Simulation summary

Compound & Space group & Functional & Formation energy [eV per atom] \\
\hline
orthorhombic ordered K0.25Rb0.75HPo & Imm2 & DFT (r2SCAN) & -0.59 \\